[r²SCAN] PdTi₂V [Fm3̄m]: shear modulus = 53 GPa, Young's modulus = 141 GPa
[r²SCAN] CrB-type nickel monoboride: shear modulus = 121 GPa, Young's modulus = 318 GPa
[r²SCAN] Ta₃W₂ [I4/mmm]: shear modulus = 64 GPa, Young's modulus = 177 GPa [experiment: Ta0.6W0.4 (alloy, Im-3m): Young's modulus 290 GPa (polycrystal, powder metallurgy, read from smoothed curve)]
[r²SCAN] AgHf₂Pd₃Zr₆ [P4/mmm]: shear modulus = 50 GPa, Young's modulus = 132 GPa
[r²SCAN] Co₁₄FeGa [Cmmm]: shear modulus = 101 GPa, Young's modulus = 258 GPa
[r²SCAN] AgAsO₂ [C2]: shear modulus = 17 GPa, Young's modulus = 45 GPa
[r2SCAN+U] β′-MoO3 [P21/c]: shear modulus = 42 GPa, Young's modulus = 89 GPa
[r2SCAN+rVV10] Te₄Ti [P4/mcc]: shear modulus = 24 GPa, Young's modulus = 58 GPa
[r²SCAN] Cs₂NaO₄V [P2₁/m]: shear modulus = 17 GPa, Young's modulus = 43 GPa
[r2SCAN+rVV10] GeK₂MgSe₄ [I4̄2m]: shear modulus = 17 GPa, Young's modulus = 42 GPa
[r²SCAN] CoNiSi₄ [R3̄m]: shear modulus = 88 GPa, Young's modulus = 228 GPa
[r2SCAN+rVV10] Ag₂In₂S₃Se [C2]: shear modulus = 13 GPa, Young's modulus = 36 GPa